Simulation summary

Within HSE06 on r2SCAN geometries, an O atom (bonded to 1 In and 3 Ga at 1.86 to 2.23 Å) in amorphous InGaO_x (In/Ga = 1/2) (defect-free, quenched sample 8) (remark: such values missed their lab check; a learned potential made the glass) is found to have a ¹⁷O NMR quadrupolar coupling parameter C_Q of 2.51 MHz.
An O atom (bonded to 1 In, 1 Ga and 1 Zn; 3.08 Å from the defect) at interstitial H (charge -1; as a hydroxyl; nearest metals Zn at 2.4 Å, Zn at 2.4 Å, Zn at 2.5 Å, Zn at 2.8 Å and In at 2.9 Å) in amorphous In-Ga-Zn oxide (In:Ga:Zn = 1:1:2) was studied in r2SCAN meta-GGA (remark: such values missed their lab check; a learned potential made the glass; it may ionize in a larger cell; metals trap two of the electrons, and in HSE06 such forms are almost never as stable as charge +1; includes a lasting rearrangement of the glass), where its ¹⁷O NMR quadrupolar coupling parameter C_Q equals 5.01 MHz and its asymmetry parameter of the nuclear quadrupole interaction equals 0.35.
Within r2SCAN meta-GGA, an O atom (bonded to 2 Ga and 1 Zn; 3.38 Å from the defect) at interstitial H (charge -1; as a hydroxyl; nearest metals Ga at 2.3 Å, Zn at 2.5 Å, Zn at 3.0 Å, In at 3.2 Å and Zn at 3.4 Å) in amorphous indium gallium zinc oxide with an atomic ratio of In:Ga:Zn = 1:3:2 (remark: such values missed their lab check; a learned potential made the glass; metals trap two of the electrons, and in HSE06 such forms are almost never as stable as charge +1; the sign means little, as η is near 1) is found to have a ¹⁷O NMR quadrupolar coupling parameter C_Q of 4.65 MHz and an asymmetry parameter of the nuclear quadrupole interaction of 0.96.
Within r2SCAN meta-GGA, an O atom (bonded to 4 In; 3.04 Å from the defect) at an O vacancy (charge 0; the missing O was bonded to 3 In; nearest metals In at 1.8 Å, In at 1.9 Å, In at 2.2 Å, Zn at 3.4 Å and Zn at 3.5 Å) in amorphous In-Zn oxide (In:Zn = 5:1) (remark: such values missed their lab check; a learned potential made the glass; it may ionize in a larger cell; includes a lasting rearrangement of the glass) is found to have a ¹⁷O NMR quadrupolar coupling parameter C_Q of -1.97 MHz and an asymmetry parameter of the nuclear quadrupole interaction of 0.72.
Within HSE06 on r2SCAN geometries, an O atom (bonded to 2 Ga and 1 Zn; 3.90 Å from the defect) at interstitial H (charge +1; as a hydroxyl; nearest metals Ga at 2.4 Å, Ga at 2.5 Å, Zn at 2.8 Å, Zn at 2.8 Å and Ga at 3.0 Å) in amorphous GaZnO_x (Ga/Zn = 1/1) (remark: such values missed their lab check; a learned potential made the glass) is found to have a ¹⁷O NMR quadrupolar coupling parameter C_Q of 4.26 MHz.
Within HSE06 on r2SCAN geometries, an O atom (bonded to 3 Ga at 1.83 to 1.90 Å) in amorphous form of Ga₂O₃ (defect-free, quenched sample 6) (remark: such values missed their lab check; a learned potential made the glass) is found to have a ¹⁷O NMR quadrupolar coupling parameter C_Q of 5.15 MHz.
Within LAK on r2SCAN geometries, an O atom (bonded to 1 In and 2 Ga; 3.47 Å from the defect) at interstitial H (charge -1; as a hydroxyl; nearest metals In at 2.5 Å, Zn at 2.7 Å, Zn at 2.7 Å, In at 3.6 Å and Ga at 3.6 Å) in a-InGaZnO₄ (low density, 4.75 g/cc) (remark: such values missed their lab check; a learned potential made the glass; metals trap two of the electrons, and in HSE06 such forms are almost never as stable as charge +1) is found to have a ¹⁷O NMR quadrupolar coupling parameter C_Q of 5.39 MHz.
An O atom (bonded to 2 Ga and 2 Zn; 3.73 Å from the defect) at an O vacancy with one H 3.7 Å away (charge -1; as H on metal; the missing O was bonded to 1 Ga and 3 Zn; the metals nearest to the vacant site are Ga at 1.3 Å, Ga at 1.7 Å, Zn at 2.3 Å, Zn at 3.3 Å and Zn at 3.4 Å) in amorphous indium gallium zinc oxide with an atomic ratio of In:Ga:Zn = 1:3:6 was studied in LAK on r2SCAN geometries (remark: such values missed their lab check; a learned potential made the glass; metals trap two of the electrons, and in HSE06 such forms are almost never as stable as charge +1), where its ¹⁷O NMR quadrupolar coupling parameter C_Q equals 2.98 MHz.
An O atom (bonded to 4 In; 3.84 Å from the defect) at an O vacancy (charge 0; the missing O was bonded to 2 In and 2 Zn; nearest metals In at 1.6 Å, In at 1.8 Å, Zn at 2.3 Å, Zn at 2.5 Å and Zn at 3.2 Å) in amorphous In-Ga-Zn oxide (In:Ga:Zn = 3:1:1) was studied in LAK on r2SCAN geometries (remark: such values missed their lab check; a learned potential made the glass; includes a lasting rearrangement of the glass), where its ¹⁷O NMR quadrupolar coupling parameter C_Q equals 4.11 MHz.
Within HSE06 on r2SCAN geometries, an O atom (bonded to 3 Ga; 3.20 Å from the defect) at an O vacancy holding one H (charge -1; as H on metal; the missing O was bonded to 2 In and 1 Ga; nearest metals Ga at 1.5 Å, In at 1.8 Å, In at 2.3 Å, Ga at 3.0 Å and Ga at 3.3 Å) in amorphous InGaO_x (In/Ga = 1/1) (remark: such values missed their lab check; a learned potential made the glass; it may ionize in a larger cell; metals trap two of the electrons, and in HSE06 such forms are almost never as stable as charge +1) is found to have a ¹⁷O NMR quadrupolar coupling parameter C_Q of 5.28 MHz.
An O atom (bonded to 4 In; to 3 In without the defect; 2.54 Å from the defect) at interstitial H (charge -1; as H on metal; nearest metals In at 1.8 Å, In at 2.0 Å, Ga at 2.9 Å, In at 3.1 Å and In at 3.3 Å) in amorphous InGaO_x (In/Ga = 3/1) was studied in r2SCAN meta-GGA (remark: such values missed their lab check; a learned potential made the glass; usually not the lowest form at this charge; the sign means little, as η is near 1), where its ¹⁷O NMR quadrupolar coupling parameter C_Q equals -1.07 MHz and its asymmetry parameter of the nuclear quadrupole interaction equals 0.90.
An O atom (bonded to 2 In and 2 Zn; 2.61 Å from the defect) at interstitial H (charge -1; as a hydroxyl; nearest metals Ga at 2.3 Å, Zn at 2.6 Å, Ga at 2.6 Å, In at 2.8 Å and In at 2.8 Å) in amorphous indium gallium zinc oxide with an atomic ratio of In:Ga:Zn = 2:1:3 was studied in LAK on r2SCAN geometries (remark: such values missed their lab check; a learned potential made the glass; metals trap two of the electrons, and in HSE06 such forms are almost never as stable as charge +1; includes a lasting rearrangement of the glass), where its ¹⁷O NMR quadrupolar coupling parameter C_Q equals 0.87 MHz.